formula; system; functional; remark; free-surface segregation energy from a substitutional site in bulk RuAl (negative if bound) (solute on the RuAl fracture surface) [eV]
W-substituted Al site at the metastable RuAl(110)–O-terminal α-quartz SiO2(0001) coincidence-lattice interface; one solute atom per 1.26 nm², matched at 10:6 surface cells, rotated by 0°, SiO2 strained by 1.1% and -1%; r2SCAN meta-GGA; "not checked against measurements; an idealized interface, with no sites tried inside the SiO2; the partner has distorted; the clean interface may be only metastable; may not be fully relaxed; the host has moments that may be an artifact; the interface was relaxed in a higher electronic state; the conductor would break within itself first; the fracture surfaces are metastable; the bare oxygen-rich face may have a lower form"; 0.49